First-principles data

1. LiMgHgAs (space group F-43m): LDA volume 18 Å³ per atom
2. tetragonal Au6PdMg (space group I4/mmm, #139): EAM (force field) volume 17 Å³ per atom
3. rhombohedral TiZnY2O6 (space group R-3, #148): LDA volume 11 Å³ per atom
4. orthorhombic Ga2RhAl3 (space group Immm, #71): r²SCAN formation energy -0.3 eV per atom
5. tetragonal GaCuZn4As (space group P4/mmm, #123): HSE06 volume 17 Å³ per atom
6. tetragonal InLa2SrN (space group P4/mmm, #123): PBEsol volume 27 Å³ per atom
7. trigonal Bi4Cu2Mg2Ba3 (space group P-3m1, #164): HSE06 volume 32 Å³ per atom
8. tetragonal Al2BeSiP4 (space group I-42m, #121): PBEsol electron effective mass 0.35 electron masses